cubic cobaltosic oxide (space group Fd-3m, #227), neutral point defect V_Co (4-fold site), 28 atoms/cell
functional: DFT-PBE
remark: doubtful: the moment doesn't fit the electron count, so bands are partly filled on this k-mesh
net spin magnetization integrated over the cell: 1.672 μB
largest single-site spin moment (m_max): 2.352 μB